Computed values

Within optB86b-vdW on r²SCAN geometries, dissolved Hf in W2C (P-31m) (rich limits set by the pure elements or spontaneous vacancies, ignoring other compounds) (remark: the same calculation in r2SCAN missed its lab check) is found to have an equilibrium activation energy of diffusion by W vacancies, from its most stable site (W-rich) of 4.64 eV and an equilibrium activation energy of diffusion by W vacancies, from its most stable site (C-rich) of 4.57 eV.